carbon in Fd-3m, substitutional Mg adjacent to substitutional O, charge 0, spin 1, about Cs symmetry, nucleus: C with 3 C at 1.49 to 1.50 Å and 1 Mg at 2.01 Å, 4.31 Å from the atom with the most spin / r²SCAN on HSE06 geometries (remark: the ground state is unsure) / Voronoi spin population of the atom 0.399 electrons
reaction Rh(Me-amd)(CO)2(g) + AlH3(N(CH3)3)(g) → Rh(s) + AlH2(Me-amd)(g) + N(CH3)3(g) + 2 CO(g) + 1/2 H2(g), Me-amd: N,N'-dimethylacetamidinate / rev-vdW-DF2 (remark: this method missed its lab check, putting depositions too far uphill) / reaction energy (electronic) 0.47 eV / thermodynamic driving force as ΔG of reaction at 200 °C, each gas at 1 bar -1.34 eV / thermodynamic driving force as ΔG of reaction at 300 °C, each gas at 1 bar -1.68 eV / thermodynamic driving force as ΔG of reaction at 400 °C, each gas at 1 bar -2.02 eV
4H-SiC in P63mc, P on Si's site next to a vacancy of Si, on the hexagonal site of Si and the quasi-cubic site of Si, net spin 3 μB at charge 0 and 2 μB at charge -1, in a metastable form at charge 0 / r²SCAN (remark: such energies were too low in their lab check) / E_em for electron capture at q = 0 (vertical, if radiative) 1.02 eV / optical ionization energy (vertical) for electron detrapping from charge -1 1.55 eV / classical (Franck-Condon) emission energy for radiative hole capture at charge -1 1.05 eV / Franck-Condon photoionization energy for hole release from charge 0 1.59 eV
uncovered (0001) surface of the hexagonal phase of La2O3, ordered monolayer of the thiol C10H5F17S (R-SH → RS* + H*, R = 1H,1H,2H,2H-perfluorodecyl, H* on a surface anion), 2-molecule cell, 3.74 molecules/nm² / optB88-vdW on rev-vdW-DF2 geometries (remark: this kind of calculation missed its lab check; such changes were mostly too negative; includes a rearrangement of the surface) / work function change upon coating (vacuum level shift, no band bending) 1.34 eV